Simulation summary

| crystal | symmetry | case | method | remark | result |
|---|---|---|---|---|---|
| Ca2SnTe3 | Immm | - | DFT-LDA | doubtful | hole mass (harmonic mean over directions) 0.322 m_e |
| Ag2CdGeS4 | I-4 | - | HSE06 hybrid DFT | - | volume 23 Å³/atom |
| PdNiGeSi | Pmc21 | (010) surface plane, 5.9 Å thin film | DFT (PBEsol) | - | surface energy 1.8 J/m2 |
| BeAg2SiSe4 | I-4 | cobalt dopant on a silver site (Co_Ag) (site 1 of 2), 1/10 substitution | DD-r2SCANH | - | calculated widest gap near the Fermi level 1.077 eV; calculated gap between filled and empty levels 0.984 eV; net spin moment of the cell 2 μB; largest spin moment on one atom 1.943 μB |
| Zr2Ti3CrN6 | Amm2 | neutral vacancy on the nitrogen sublattice (V_N) (site 5 of 6), supercell size: 24 atoms | DFT (PBEsol) | - | density of states within about 0.4 eV of the Fermi level 0.431 states/eV per atom; spin polarisation near the Fermi level 2.31 %; net spin moment of the cell 4.924 μB; largest spin moment on one atom 2.400 μB |
| GaFeN2 | P-4m2 | - | PBEsol+SOC | doubtful: it includes the strain energy of another functional's geometry | energy of mixing from GaN and FeN in the F-43m structure 334.3 meV/atom |
| Zr2PtNi3Si4 | P-4m2 | neutral silicon-on-platinum antisite defect (Si_Pt), relative to the pure elements, supercell of 40 atoms | MACE-MPA-0 (machine-learned potential) | - | formation energy 1.8 eV |
| BaO | P63/mmc | - | rigid-ion Morse (force field) | - | volume 26 Å³/atom |
| ScCu2O4 | C2/c | lanthanum dopant on a scandium site (La_Sc), 1/4 substitution | vdW-DF2 | doubtful: the cells may differ in a second way, such as a distortion that only some of them made, so their differences needn't come from the stated change | density of states within about 0.4 eV of the Fermi level 0.335 states/eV per atom; spin polarisation near the Fermi level 25.60 %; largest spin moment on one atom 0.394 μB |
| Ir2Ni | Pnma | (001) surface plane, 11.8 Å thin film | r2SCAN meta-GGA | - | surface energy 2.6 J/m2 |
| Ag2GeSSe2 | Cmc21 | (100) surface, 6.1 Å film | HSE06 hybrid DFT | - | surface energy 0.1 J/m2 |
| LiMnF4 | P21/c | (001) surface, 13.1 Å film | LDA+U | doubtful: it includes the strain energy of another functional's geometry | surface energy 0.6 J/m2 |
| In3AlGa2P6 | Cm | - | HSE06 hybrid DFT | - | calculated band gap 2.1 eV |
| ZrPd2Si2 | Cmc21 | (010) surface plane, 11.2 Å thin film | r2SCAN+D3(BJ)-ATM+SOC | - | density of states within about 0.2 eV of the Fermi level 0.465 states/eV per atom |
| Ba2PbZr3O9 | C2 | - | HSE06 hybrid DFT | - | density 6.769 g/cm³; mean distance to the nearest neighbour 2.189 Å; lattice constant a 10.24 Å; lattice constant b 5.951 Å; lattice constant c 7.242 Å; β of the conventional cell 90.06 ° |
| MnNiSn4 | I422 | - | r2SCAN meta-GGA | - | density of states within about 0.4 eV of the Fermi level 0.516 states/eV per atom; spin polarisation near the Fermi level -15.33 %; largest spin moment on one atom 3.432 μB; energy of mixing from NiSn2 and MnSn2 in the I4/mcm structure 2.867 meV/atom |
| Au2AgZn | P4/mmm | (110) surface, 8.3 Å film | DFT (PBEsol) | - | surface energy 1.1 J/m2 |
| ZrSnO4 | I41/a | - | MACE-MPA-0 (machine-learned potential) | - | volume 12 Å³/atom |
| Tl2HfSe3 | P21/m | (010) surface, 7.9 Å film | r2SCAN meta-GGA | - | ionization energy 5.6 eV |
| In7P2As3Sb2 | Cm | aluminum dopant on an indium site (Al_In) (site 1 of 7), 1/21 substitution | r2SCANh | doubtful: the cell isn't fully relaxed | calculated gap between filled and empty levels 0.149 eV |
| MgCd2STe2 | P3m1 | (11-20) surface, 11.0 Å film | SG4 | - | calculated smallest direct gap 1.516 eV |
| Ag3SbTe4 | Pmn21 | - | r2SCAN meta-GGA | doubtful: the k-points may have missed a band edge, or a crossing of bands | calculated gap between filled and empty levels 0.123 eV |
| Ta8Nb3 | C2/m | - | DFT (PBEsol) | - | bulk modulus 201 GPa |
| Ti3Zn2Ga | P4/mmm | (110) surface plane, 5.9 Å thin film | r2SCAN+D3(BJ)+SOC | - | calculated band gap 0.0 eV |